DFT results

* clean Mo(110), reaction Mo(MeCp)(CO)2(NO) → O* + C8H7MoNO2* (Mo(MeCp)(CO)2(NO) = dicarbonyl(methylcyclopentadienyl)(nitrosyl)molybdenum) at a full inhibitor layer of aniline (bound by aniline → C6H6N* + ½ H2; 2.6 per nm²), less one molecule per cell,, 1.54 nm² surface unit cell: r2SCAN+rVV10 length of the reacting N–O bond in the transition-state structure 1.66 Å, length of the reacting N–Mo bond in the transition-state structure 2.07 Å, length of the reacting O–Mo bond in the transition-state structure 2.87 Å